Relaxed structures from a DFT study of cyclo[CH(SiH3)CHCHCHCH] adsorbed on Ni/Si-terminated NiSi(010) (axes b < a < c)

They can include metastable forms and reference structures, such as a clean host or a free molecule. Learned potentials proposed many of the starting structures, and made any amorphous part.

A slab (C5H8Ni40Si41), relaxed in rev-vdW-DF2 with the first 32 atoms held:
94
Lattice="11.2008 0 0 -5.6004 10.3126 0 0 0 22.5" pbc="T T F"
Ni 1.742 0.04 6
Ni 7.342 0.04 6
Si -0.473 0.931 6
Si 5.128 0.931 6
Ni 1.058 2.618 6
Ni 6.659 2.618 6
Si 3.273 3.509 6
Si 8.873 3.509 6
Ni 1.742 5.196 6
Ni 7.343 5.196 6
Si -0.473 6.087 6
Si 5.128 6.087 6
Ni 1.058 7.774 6
Ni 6.659 7.774 6
Si -2.328 8.666 6
Si 3.273 8.666 6
Si 2.328 1.647 7.682
Si 7.928 1.647 7.682
Ni -1.058 2.538 7.682
Ni 4.542 2.538 7.682
Si 0.473 4.225 7.682
Si 6.073 4.225 7.682
Ni -1.742 5.117 7.682
Ni 3.858 5.117 7.682
Si -3.273 6.803 7.682
Si 2.328 6.803 7.682
Ni -1.058 7.695 7.682
Ni 4.542 7.695 7.682
Si 0.473 9.382 7.682
Si 6.073 9.382 7.682
Ni -1.742 10.273 7.682
Ni 3.858 10.273 7.682
Ni 1.749 0.049 9.344
Si -0.431 0.946 9.318
Si 5.157 0.96 9.326
Ni 6.657 2.652 9.343
Si 8.842 3.541 9.327
Ni 1.754 5.205 9.338
Si -0.464 6.085 9.347
Si -2.363 8.649 9.323
Ni 7.354 0.055 9.358
Ni 1.091 2.652 9.392
Si 3.292 3.524 9.357
Ni 7.326 5.211 9.358
Si 5.116 6.067 9.371
Ni 1.063 7.771 9.362
Ni 6.638 7.766 9.38
Si 3.263 8.648 9.36
Ni -1.05 2.574 10.926
Ni -1.731 10.261 10.945
Ni 9.472 0 10.967
Si 2.38 1.644 11.036
Si 7.94 1.702 11.034
Ni 4.563 2.527 11.046
Ni -1.746 5.134 11.043
Ni -1.092 7.699 10.993
Si 0.454 9.36 10.985
Si 6.037 9.381 11.016
Si 6.09 4.212 11.108
Si 0.493 4.301 11.063
Ni 3.879 5.072 11.092
Si 2.327 6.72 11.078
Si -3.295 6.75 11.069
Ni 4.515 7.676 11.059
Ni 1.728 0.076 12.54
Ni 7.344 0.077 12.496
Ni 1.041 2.656 12.469
Ni 1.069 7.84 12.538
Ni 6.665 7.824 12.539
Si -0.42 0.937 12.63
Si 5.222 0.86 12.577
Si 8.898 3.465 12.626
Si -0.415 6.133 12.643
Si -2.395 8.672 12.641
Si 3.215 8.715 12.604
Si 3.212 3.463 12.713
Si 5.097 6.16 12.727
Ni 6.732 2.619 12.775
Ni 1.706 5.243 12.793
Ni 7.29 5.184 12.79
H 6.287 2.387 14.277
H 7.378 5.496 14.36
C 4.338 5.956 14.517
C 3.567 3.672 14.6
Si 6.522 4.024 14.631
C 2.828 5.929 14.615
C 2.376 4.618 14.744
H 2.252 6.809 14.898
H 3.468 2.724 15.146
C 4.745 4.562 15.065
H 4.77 6.782 15.107
H 1.414 4.314 15.159
H 7.284 3.735 15.885
H 4.691 4.605 16.173

A slab (C5H8Ni40Si41), relaxed in rev-vdW-DF2 with the first 32 atoms held:
94
Lattice="11.2008 0 0 -5.6004 10.3126 0 0 0 22.5" pbc="T T F"
Ni 1.742 0.04 6
Ni 7.342 0.04 6
Si -0.473 0.931 6
Si 5.128 0.931 6
Ni 1.058 2.618 6
Ni 6.659 2.618 6
Si 3.273 3.509 6
Si 8.873 3.509 6
Ni 1.742 5.196 6
Ni 7.343 5.196 6
Si -0.473 6.087 6
Si 5.128 6.087 6
Ni 1.058 7.774 6
Ni 6.659 7.774 6
Si -2.328 8.666 6
Si 3.273 8.666 6
Si 2.328 1.647 7.682
Si 7.928 1.647 7.682
Ni -1.058 2.538 7.682
Ni 4.542 2.538 7.682
Si 0.473 4.225 7.682
Si 6.073 4.225 7.682
Ni -1.742 5.117 7.682
Ni 3.858 5.117 7.682
Si -3.273 6.803 7.682
Si 2.328 6.803 7.682
Ni -1.058 7.695 7.682
Ni 4.542 7.695 7.682
Si 0.473 9.382 7.682
Si 6.073 9.382 7.682
Ni -1.742 10.273 7.682
Ni 3.858 10.273 7.682
Ni 7.371 0.045 9.336
Si -0.449 0.909 9.343
Si 5.158 0.969 9.332
Si 8.84 3.529 9.327
Si -0.45 6.093 9.324
Ni 1.077 7.791 9.335
Ni 6.633 7.782 9.345
Si -2.376 8.662 9.314
Ni 1.736 0.046 9.381
Ni 1.075 2.619 9.386
Ni 6.657 2.656 9.387
Si 3.286 3.51 9.363
Ni 1.754 5.199 9.354
Ni 7.321 5.218 9.366
Si 5.119 6.096 9.362
Si 3.304 8.656 9.378
Ni -1.065 2.518 10.949
Ni -1.07 7.714 10.92
Ni -1.717 10.28 10.938
Si 7.939 1.606 11.031
Si 0.405 4.241 10.982
Ni -1.758 5.134 10.989
Ni 3.864 5.116 11.033
Si -3.28 6.827 11.043
Si 2.339 6.816 11.032
Si 0.473 9.381 10.99
Ni 3.894 10.259 11.044
Si 2.382 1.655 11.062
Ni 4.532 2.567 11.09
Si 6.076 4.264 11.117
Ni 4.539 7.67 11.142
Si 6.104 9.292 11.104
Ni 1.057 2.697 12.499
Ni 1.639 5.262 12.486
Ni 1.799 0.051 12.56
Ni 7.312 0.057 12.576
Si -0.336 0.93 12.611
Si 5.201 0.89 12.602
Ni 6.689 2.634 12.581
Si 8.818 3.438 12.581
Si -0.466 6.115 12.627
Ni 1.015 7.822 12.551
Si -2.273 8.67 12.629
Si 3.192 3.596 12.744
Ni 7.435 5.255 12.705
Si 5.155 6.034 12.711
Si 3.154 8.664 12.69
Ni 6.772 7.738 12.816
H 8.085 5.194 14.17
H 6.372 7.969 14.358
C 3.913 4.073 14.498
C 4.485 5.525 14.466
H 3.708 6.268 14.711
Si 7.15 6.487 14.711
C 5.012 3.287 15.141
H 3.004 4.025 15.132
H 4.986 2.201 15.244
C 5.669 5.543 15.475
C 5.953 4.082 15.686
H -3.061 6.956 15.729
H 6.821 3.72 16.242
H 5.389 6.029 16.43

A slab (C5H8Ni40Si41), relaxed in rev-vdW-DF2 with the first 32 atoms held:
94
Lattice="11.2008 0 0 -5.6004 10.3126 0 0 0 22.5" pbc="T T F"
Ni 1.742 0.04 6
Ni 7.342 0.04 6
Si -0.473 0.931 6
Si 5.128 0.931 6
Ni 1.058 2.618 6
Ni 6.659 2.618 6
Si 3.273 3.509 6
Si 8.873 3.509 6
Ni 1.742 5.196 6
Ni 7.343 5.196 6
Si -0.473 6.087 6
Si 5.128 6.087 6
Ni 1.058 7.774 6
Ni 6.659 7.774 6
Si -2.328 8.666 6
Si 3.273 8.666 6
Si 2.328 1.647 7.682
Si 7.928 1.647 7.682
Ni -1.058 2.538 7.682
Ni 4.542 2.538 7.682
Si 0.473 4.225 7.682
Si 6.073 4.225 7.682
Ni -1.742 5.117 7.682
Ni 3.858 5.117 7.682
Si -3.273 6.803 7.682
Si 2.328 6.803 7.682
Ni -1.058 7.695 7.682
Ni 4.542 7.695 7.682
Si 0.473 9.382 7.682
Si 6.073 9.382 7.682
Ni -1.742 10.273 7.682
Ni 3.858 10.273 7.682
Ni 1.757 0.022 9.322
Si -0.463 0.918 9.342
Si 5.176 0.952 9.316
Si 3.258 3.528 9.341
Si 8.848 3.505 9.328
Ni 7.348 5.208 9.349
Si -0.468 6.11 9.346
Si 5.158 6.093 9.335
Si 3.26 8.699 9.326
Ni 7.346 0.06 9.356
Ni 1.05 2.629 9.352
Ni 6.671 2.65 9.38
Ni 1.729 5.217 9.397
Ni 1.046 7.804 9.382
Ni 6.674 7.777 9.376
Si -2.327 8.595 9.369
Ni -1.725 10.242 10.88
Si 2.378 1.629 10.967
Ni -1.083 2.514 10.974
Ni 4.555 2.55 10.992
Si 0.407 4.222 11.048
Ni -1.746 5.106 10.99
Ni 3.878 5.158 10.986
Si 2.35 6.846 11.024
Ni 4.526 7.733 10.971
Si 6.091 9.391 11.02
Si 7.913 1.595 11.084
Si 6.071 4.286 11.087
Si -3.3 6.723 11.122
Ni -1.087 7.65 11.138
Si 0.498 9.387 11.1
Ni 3.869 10.265 11.059
Ni 1.101 2.633 12.492
Si 8.764 3.534 12.536
Ni 1.756 5.244 12.485
Ni 1.806 0.099 12.556
Si 5.046 0.84 12.62
Si -0.325 0.906 12.599
Ni 6.579 2.618 12.627
Si 3.186 3.507 12.579
Ni 1.05 7.774 12.595
Ni 6.645 7.85 12.569
Si 5.107 6.169 12.654
Si 3.162 8.641 12.671
Si -2.372 8.703 12.66
Ni 7.28 0.127 12.819
Si -0.425 5.977 12.779
Ni 7.211 5.229 12.857
H 5.92 2.944 14.019
C -1.663 3.737 14.295
H 7.985 0.662 14.424
C -1.356 5.267 14.352
H -0.795 3.098 14.497
C -2.748 5.811 14.578
Si 7.201 2.021 14.72
H -2.944 6.877 14.707
C 7.592 4.822 15.028
C 8.33 3.504 15.226
H -0.715 5.511 15.226
H 6.622 5.03 15.484
H 6.354 1.616 15.887
H 8.627 3.42 16.292
